DFT results

formula & space group & system & functional & remark & result \\
\hline
monoclinic ZrO2 & P21/c & Mg on Zr's site next to N on O's site, charge 0, at a 3-fold site of O, C1 symmetry & DFT-r2SCAN & - & d(N–O) at the defect 1.376 Å; total magnetic moment (spin contribution) 1 μB \\
SiClI$_3$ on the mixed cobalt/silicon-terminated CoSi$_2$ (110) surface & - & - & rev-vdW-DF2 & this method missed its lab check & adsorption energy (negative values indicate binding) -1.15 eV; reaction energy of formation from gaseous HCl, SiH$_4$, HI and H$_2$ -3.90 eV \\
amorphous In-Ga-Zn-O (In:Ga:Zn = 1:3:2) & - & Ga atom (bonded to 5 O; to 4 O without the defect; 2.92 Å from the defect) at an O vacancy (charge +2; the missing O was bonded to 2 Ga and 1 Zn; nearest metals Ga at 2.0 Å, Zn at 2.2 Å, Ga at 2.2 Å, Ga at 2.9 Å and Ga at 2.9 Å) & LAK on r2SCAN geometries & such values missed their lab check; a learned potential made the glass & ⁷¹Ga QCC (C_Q) -21.2 MHz \\
rutile magnesium fluoride & P4$_2$/mnm, No. 136 & W$_{\mathrm{i}}$ & DFT-HSE06 & a lower state may be missing; a charge may not be stable; a further charge may be stable; this method missed its lab check & lower end of the stable charge-state range -2 e \\